the gas-phase protolysis SiHCl3 + HCOOH → SiCl3OCHO + H2 / PBE0-D3(BJ)//ωB97X-D3(BJ) / enthalpy of reaction at 298 K: -64.3 kJ/mol
the gas-phase reaction Ti(NMe2)4 + H2S → Ti(NMe2)3(SH) + HNMe2 / CCSD(T)//PBE0-D3(BJ) (remark: not checked against measurements) / reaction enthalpy at 298 K: -32.9 kJ/mol
gas-phase reaction IrF5 + H2 → IrHF4 + HF / ωB97M(2)//PBE0-D3(BJ) (remark: not checked against measurements; spin-orbit coupling is treated only roughly; a ground state's spin is unsure) / reaction enthalpy at 298 K: -163.0 kJ/mol
gas-phase reaction SnH3(NiPr2) → SnH3(NHiPr) + propene / CCSD(T)//PBE0-D3(BJ) (remark: not checked against measurements) / reaction enthalpy at 298 K: 61.3 kJ/mol
gas-phase reaction B(NEtMe)3 + H2O → B(NEtMe)2(OH) + HNEtMe / CCSD(T)//PBE0-D3(BJ) (remark: not checked against measurements) / reaction enthalpy at 298 K: -27.4 kJ/mol
the gas-phase ligand exchange TaBr5 + Al(CH3)2Cl → TaBr4Cl + Al(CH3)2Br / PW6B95-D3(BJ)//ωB97X-D3(BJ) (remark: not checked against measurements) / enthalpy of reaction at 298 K: -0.3 kJ/mol
the gas-phase abstraction Al(CH3)3 + Cl → Al(CH2)(CH3)2 + HCl / r2SCAN-D4//ωB97X-D3(BJ) / enthalpy of reaction at 298 K: -34.0 kJ/mol
gas-phase ligand exchange between RhCl3 and Zn(C2H5)2 to form Rh(C2H5)Cl2 and Zn(C2H5)Cl / r2SCAN-D4//ωB97X-D3(BJ) (remark: not checked against measurements; a ground state's spin is unsure) / enthalpy of reaction at 298 K: -185.1 kJ/mol
gas-phase reaction Ru(chd)(CO)2 + Si(OH)2(OSiH3)2 → RuH(OSi(OH)(OSiH3)2)(chd)(CO)2, second reactant: a molecular model of a geminal silanol; surface modeled: silica; chd: 1,3-cyclohexadiene / PBE0-D3(BJ)//ωB97X-D3(BJ) (ωB97X-V for some structures) (remark: not checked against measurements; the new group bends back onto the metal, which a surface may not allow) / enthalpy of reaction at 298 K: -31.1 kJ/mol
gas-phase reaction SiH2(NHtBu)2 + HF → SiH2F(NHtBu) + tBuNH2 / CCSD(T)//PBE0-D3(BJ) (remark: not checked against measurements) / reaction enthalpy at 298 K: -87.1 kJ/mol
gas-phase reaction GeH3Ph → GeH2 + C6H6 / ωB97M(2)//PBE0-D3(BJ) (remark: not checked against measurements) / reaction enthalpy at 298 K: 140.3 kJ/mol
the gas-phase reaction AsBr3 + H2O → AsBr2(OH) + HBr / r2SCAN-D4//PBE0-D3(BJ) (remark: not checked against measurements) / reaction enthalpy at 298 K: 30.6 kJ/mol
gas-phase reaction AlH2(NEt2) → AlH2(NHEt) + C2H4 / CCSD(T)//PBE0-D3(BJ) (remark: not checked against measurements) / reaction enthalpy at 298 K: 68.1 kJ/mol
gas-phase reaction Al(CH3CH(CH2)CH3)2(Me-amd) → AlH(CH3CH(CH2)CH3)(Me-amd) + CH3C(CH2)CH3, Me-amd: N,N'-dimethylacetamidinate / CCSD(T)//PBE0-D3(BJ) (remark: not checked against measurements) / reaction enthalpy at 298 K: 102.2 kJ/mol
gas-phase reaction Al(CH3)ClI → Al(CH3)Cl + I / rev-vdW-DF2//PBE0-D3(BJ) (remark: not checked against measurements) / reaction enthalpy at 298 K: 326.0 kJ/mol
gas-phase reaction Hf(N(CH3)2)4 → Hf(N(CH3)2)3 + N(CH3)2 / PBE0-D3(BJ) (remark: not checked against measurements) / reaction enthalpy at 298 K: 374.2 kJ/mol / reaction entropy ΔS at T = 298 K and p = 1 bar: 185 J/(mol K)